r2SCAN run on orthorhombic SnGeSe₂ (Pmn2₁) finished: theoretical band-gap energy = 0.79 eV
vdW-DF-cx run on monoclinic CF₄ (C2/c) finished: theoretical band-gap energy = 10.70 eV